Computed values

ωB97X-D3(BJ) run on gaseous SnMe3(NCO)⁺, doublet, cation of: (isocyanato)trimethyltin finished: θ_max(C–Sn–N) = 113 degrees